{"formula": "Bi1 La1 O3", "sg": "P-3m1", "case": "same cell size and shape as YBiO₃", "xc": "GGA-PBEsol", "calculated VBM–CBM gap [eV]": 2.4}
{"formula": "Ba3 Ni1 O4", "sg": "R-3c", "xc": "HSE12s", "calculated VBM–CBM gap [eV]": 4.1}
{"formula": "N5 Nb1 Ti4", "sg": "I4/mmm", "xc": "SCAN+rVV10", "calculated VBM–CBM gap [eV]": 0.0}
{"formula": "Nb1 Ti5", "sg": "Amm2", "case": "under uniaxial strain of -1% in the [001] direction", "xc": "BLYP", "calculated VBM–CBM gap [eV]": 0.0}
{"formula": "Se1 Sn2 Te1", "sg": "Cm", "case": "same cell size and shape as Pb₂SeTe", "xc": "B3LYP", "calculated VBM–CBM gap [eV]": 1.3}
{"formula": "CO₂ (carbon dioxide)", "sg": "P4₂/mnm", "case": "initialized in the P41212 phase", "xc": "HSE", "calculated VBM–CBM gap [eV]": 8.4}
{"formula": "Au1 F6 Rb1", "sg": "R-3", "xc": "evGW0@r2SCAN", "calculated VBM–CBM gap [eV]": 7.5}
{"formula": "Br1 Cl1 O2 Rb6", "sg": "Cmmm", "xc": "WC", "calculated VBM–CBM gap [eV]": 0.7}
{"formula": "Hf1 Si8 Ta2 Ti1", "sg": "P2", "case": "applied [001]–[010] shear of +6.75%", "xc": "r²SCAN", "calculated VBM–CBM gap [eV]": 0.0}
{"formula": "Cs2 S1 Sn2 Te2", "sg": "C2/m", "xc": "CAM-B3LYP", "calculated VBM–CBM gap [eV]": 3.0}
{"formula": "La2 O6 Sn1 Sr1", "sg": "R3", "case": "+2% biaxial strain in (0001), no Poisson relaxation", "xc": "HSE", "calculated VBM–CBM gap [eV]": 4.8}
{"formula": "Al4 Cu1 Ni1 Rh2", "sg": "Amm2", "case": "same cell size and shape as Co₂NiCuAl₄", "xc": "LDA", "calculated VBM–CBM gap [eV]": 0.0}